According to DD-PBE0 on HSE06 geometries, the Co<sub>Zr</sub> defect in monoclinic zirconium(IV) oxide (charge +2, spin 5/2, about C1 symmetry, nucleus: Zr with 7 O at 2.02 to 2.28 Å, 3.93 Å from the atom with the most spin) (remark: a lower, rearranged state exists; the ground state is unsure) has a net spin within the atom's Voronoi cell of -0.021 electrons.

According to PBEsol on HSE06 geometries, Cl on C's site next to Ga on Si's site in 4H-SiC [P63mc] (4H polytype, charge +1, spin 1/2, on the hexagonal site of C and the hexagonal site of Si, about Cs symmetry, nucleus: Si with 4 C at 1.87 to 1.90 Å, 3.15 Å from the atom with the most spin, mean of 2 alike) has a net spin within the atom's Voronoi cell of 0.015 electrons.